Simulation summary

Compound  Space group  Case  Functional  Remark  Result
dissociation of adsorbed Si₃H₈ into adsorbed SiH₃SiH₂ and SiH₃ on Si-terminated NiSi₂(111) with 15.6 preadsorbed Ni atoms per nm²  -  cell cross-section 1.15 nm^2  optB88-vdW//rev-vdW-DF2  the same calculation in rev-vdW-DF2 missed its lab check on clean surfaces' barriers; an adsorbate has partly split; it may split as it lands; the barrier may be far too high, as the path may not begin at the reactant's lowest pose; the saddle is mainly another motion than the bond's breaking  activation barrier from the adsorbed reactant 0.77 eV
tetragonal Al₃Nb  No. 139  TiAl3-type (D022) structure, pulled in tension along [100] under a constant hydrostatic pressure of 4 GPa, other stresses allowed to relax, with stress and strain zeroed at the pressurized state  RPBE  -  true tensile stress (at 1% tensile strain) 2.14 GPa; true tensile stress (at 2.5% tensile strain) 5.29 GPa; true tensile stress (at 5% tensile strain) 10.3 GPa; true tensile stress (at 7.5% tensile strain) 14.8 GPa; true tensile stress (at 10% tensile strain) 18.7 GPa; true tensile stress (at 12.5% tensile strain) 21.6 GPa
amorphous HfO2 with 6.7 OH per nm²  -  O atom (in C9H21O3Ti; bonded to C and Ti; accepting an H bond from O; one of 2 alike) of the adsorbed product of the step O-H* + Ti(OiPr)4 → O-Ti(OiPr)3* + iPrOH, coverage 0.84 per nm²  HSE06 ΔSCF on r2SCAN+rVV10 geometries  not checked against measurements; one small patch, and a learned potential made the glass; the product may have lower forms  core-level O 1s binding-energy shift (relative to O bonded to C and Ti in gaseous Ti(OiPr)4) -1.01 eV
cleavage by aqueous HF of the Sn–N bond in a Sn(OH)₃-NHSn(OH)₃ cluster modeling the oxidized surface of tin nitride  -  3 extra explicit H2O, [etchant] = 1 M, incoming ligand coordinates to the metal first  PBE0-D3(BJ)/SMD//B3LYP-D4  this method missed its lab check; the change with temperature is unreliable; the metal has fewer neighbors than in many solids, so may react far more easily than its film; the metal may hold too few waters; ωB97M-V's barriers on metals are below measured ones; forms with a further bridge, which can be much lower, were left out  log10 of the Eyring rate per bond in s⁻¹ (80 °C, 1 mol/L of etchant) 2.7
rock salt AlN with As on 8.33% of the anion sites  -  Al₄₈N₄₄As₄ cell at its equilibrium lattice parameters  DFT-PBEsol  not checked against measurements  lattice constant a 4.215 Å
a regular Si-O bond near the interface of orthorhombic Hf0.5Zr0.5O2(100) on amorphous SiO2  -  0.1 Å into the amorphous SiO2 from interface 2, total charge 0, reaction: among the atoms of Si-O + H2, a step that breaks Si-O and H-H and forms Zr-O, Si-H and O-H  r2SCAN+rVV10  one path at one site in one model; not checked against measurements  energy of the initial state relative to the neutral site alone and H2 in the gas -0.14 eV; energy of the final state relative to the neutral site alone and H2 in the gas 1.73 eV
zinc-blende AlP  No. 216  Li interstitial defect  DD-RSH-CAM + a hydrogenic model with r2SCAN's band mass  a lower state may be missing; this method missed its lab check  transition level above valence band (+1/0) 2.44 eV; transition level below conduction band (+1/0) 0.05 eV
As₂Se₃ in the amorphous state  -  one H2O molecule  transition-state theory on PBE0-D3(BJ) on r2SCAN+rVV10 geometries  not checked against measurements; a learned potential made the glass; uncertain by an order of magnitude or more; a real film may be far more permeable; in some cells one of the path's saddles is unconfirmed, so the barrier may be too low, or a lower path may be missing  log10 of the permeability in mol/(m s Pa) (dilute gas, 200 °C, median over 5 cells) -18.4; log10 of the permeability in mol/(m s Pa) (dilute gas, 400 °C, median over 5 cells) -17.5
a-InGaZnO (In:Ga:Zn = 3:1:1)  -  O atom (bonded to 3 In; 2.77 Å from the defect) at an O vacancy holding one H (charge +1; as H on metal; the missing O was bonded to 1 In and 2 Ga; nearest metals Ga at 1.9 Å, Ga at 2.2 Å, In at 2.8 Å, In at 3.4 Å and In at 3.5 Å)  DFT (r2SCAN)  not checked against measurements; a learned potential made the glass; without the cell's charged background, about 0.2 eV higher per unit of positive charge; with the core hole its sign may differ  initial-state O 1s binding-energy shift (relative to its element's mean in the defect-free film) -0.71 eV; initial-state O 1s binding-energy shift (relative to the same atom without the defect) 0.21 eV
a-InGaZnO (In:Ga:Zn = 2:1:3)  -  O atom (neighbours Zn at 1.89 Å (which has 3 O), Ga at 1.90 Å (5 O), In at 2.12 Å (6 O)), sample 7, generated by quenching, no defect introduced, smeared by 1 eV, energy axis anchored to the peak position measured for ZnO  r2SCAN with half a core hole  such values missed their lab check; a learned potential made the glass  peak energy of the O K-edge absorption (5th of 5 peaks) 546.4 eV
interstitial C near the interface of SiO2 on 4H-SiC(1-100)  -  0.6 Å into the amorphous SiO2 from interface 2, bonded to 1 C + 1 O at charge +2, bonded to 1 C + 2 Si at charge -2  HISS  one site in one model; not converged with the cell's size; the same calculation in HSE06 missed its lab check  effective correlation energy U (charge -1) 0.67 eV
F-covered α-quartz SiO₂(0001) at 9.7 F nm⁻²  -  etch step (*O)SiF3 + F(g) → *O• + SiF4(g) (F• breaking the last Si-O back bond, from the Si side; once the site has reacted with 1 HF), 1.44 nm^2 surface supercell  rev-vdW-DF2//r2SCAN+rVV10  r2SCAN+rVV10 missed its lab check on barriers; semilocal DFT tends to lower or remove radicals' barriers  activation barrier (from the adsorbed state) -0.03 eV; transition-state energy (relative to the separated reactants) -0.20 eV; reverse barrier (from the adsorbed products) 1.10 eV; overall barrier (largest rise from any state to a later one, desorption included) 0.35 eV